At the r²SCAN+rVV10 level, a magnesium bromide/BiClTe van der Waals heterostructure shows an interfacial binding energy (E_b) of 9.45 meV/Å², an interlayer separation of 3.70 Å and an interface dipole barrier of -0.0841 eV.

According to r²SCAN+rVV10, PdS2 on WTeSe has an interfacial binding energy (E_b) of 16.7 meV/Å², an interlayer separation of 3.30 Å and an interface dipole barrier of 0.00506 eV.

At the r²SCAN+rVV10 level, an yttrium oxyiodide/zirconium diselenide van der Waals heterostructure shows an interfacial binding energy (E_b) of 11.9 meV/Å², an interlayer separation of 3.65 Å and an interface dipole barrier of -0.106 eV.

According to r²SCAN+rVV10, a SrFI/SiH van der Waals heterostructure has an interfacial binding energy (E_b) of 6.71 meV/Å², an interlayer separation of 2.95 Å and an interface dipole barrier of -0.0305 eV.

According to r²SCAN+rVV10, a HfSSe/hafnium nitride bromide van der Waals heterostructure has an interfacial binding energy (E_b) of 13.8 meV/Å², an interlayer separation of 3.52 Å and an interface dipole barrier of 0.0813 eV.

At the r²SCAN+rVV10 level, GaS on CdI2 shows an interfacial binding energy (E_b) of 10.7 meV/Å², an interlayer separation of 3.65 Å and an interface dipole barrier of 0.0195 eV.

At the r²SCAN+rVV10 level, antimonene on In2Se3-up (remark: unreliable, as it has next to no gap) shows an interfacial binding energy (E_b) of 13.6 meV/Å², an interlayer separation of 3.52 Å and an interface dipole barrier of -0.600 eV.

At the r²SCAN+rVV10 level, a bismuth oxychloride/bismuth tellurochloride van der Waals heterostructure shows an interfacial binding energy (E_b) of 9.71 meV/Å², an interlayer separation of 3.25 Å and an interface dipole barrier of -0.0101 eV.

At the r²SCAN+rVV10 level, a MoxW1−xTe2 (x = 0.75)/PtSeTe van der Waals heterostructure shows an interfacial binding energy (E_b) of 15.7 meV/Å², an interlayer separation of 3.87 Å and an interface dipole barrier of -0.0682 eV.

According to r²SCAN+rVV10, MoSeS on PtTeS has an interfacial binding energy (E_b) of 16.5 meV/Å², an interlayer separation of 3.28 Å and an interface dipole barrier of -0.110 eV.

At the r²SCAN+rVV10 level, a SiH/indium monoselenide van der Waals heterostructure shows an interfacial binding energy (E_b) of 7.88 meV/Å², an interlayer separation of 2.74 Å and an interface dipole barrier of -0.00498 eV.

According to r²SCAN+rVV10, a SiH/germanium monosulfide van der Waals heterostructure has an interfacial binding energy (E_b) of 10.4 meV/Å², an interlayer separation of 2.57 Å and an interface dipole barrier of -0.0648 eV.

At the r²SCAN+rVV10 level, MgI2 on SnS shows an interfacial binding energy (E_b) of 11.5 meV/Å², an interlayer separation of 3.86 Å and an interface dipole barrier of -0.128 eV.

According to r²SCAN+rVV10, TiNBr on WSSe (remark: unreliable, as it has next to no gap) has an interfacial binding energy (E_b) of 13.9 meV/Å², an interlayer separation of 3.54 Å and an interface dipole barrier of 0.324 eV.

At the r²SCAN+rVV10 level, BiOCl on ZrS3 shows an interfacial binding energy (E_b) of 13.5 meV/Å², an interlayer separation of 3.35 Å and an interface dipole barrier of -0.0183 eV.

At the r²SCAN+rVV10 level, a MoTeSe/PtSeTe van der Waals heterostructure shows an interfacial binding energy (E_b) of 16.1 meV/Å², an interlayer separation of 3.68 Å and an interface dipole barrier of 0.114 eV.

At the r²SCAN+rVV10 level, a MoSSe/MoSeTe van der Waals heterostructure shows an interfacial binding energy (E_b) of 17.6 meV/Å², an interlayer separation of 3.77 Å and an interface dipole barrier of 0.0724 eV.

According to r²SCAN+rVV10, a hafnium diselenide/germanium monosulfide van der Waals heterostructure has an interfacial binding energy (E_b) of 16.5 meV/Å², an interlayer separation of 3.26 Å and an interface dipole barrier of 0.0508 eV.

At the r²SCAN+rVV10 level, a zirconium nitride iodide/WSSe van der Waals heterostructure shows an interfacial binding energy (E_b) of 16.3 meV/Å², an interlayer separation of 3.69 Å and an interface dipole barrier of -0.0532 eV.

At the r²SCAN+rVV10 level, a molybdenum disulfide/PtSTe van der Waals heterostructure shows an interfacial binding energy (E_b) of 16.4 meV/Å², an interlayer separation of 3.63 Å and an interface dipole barrier of 0.171 eV.

According to r²SCAN+rVV10, a gallium selenide/hafnium nitride iodide van der Waals heterostructure has an interfacial binding energy (E_b) of 13.6 meV/Å², an interlayer separation of 3.75 Å and an interface dipole barrier of 0.0407 eV.

According to r²SCAN+rVV10, Bi2Te2S on SnSe2 has an interfacial binding energy (E_b) of 13.5 meV/Å², an interlayer separation of 3.58 Å and an interface dipole barrier of -0.0668 eV.

At the r²SCAN+rVV10 level, a MoxW1−xSe2 (x = 0.5)/tungsten diselenide van der Waals heterostructure shows an interfacial binding energy (E_b) of 17.5 meV/Å², an interlayer separation of 3.54 Å and an interface dipole barrier of 0.0298 eV.

According to r²SCAN+rVV10, MgCl2 on HfS2 has an interfacial binding energy (E_b) of 10.7 meV/Å², an interlayer separation of 3.36 Å and an interface dipole barrier of -0.0837 eV.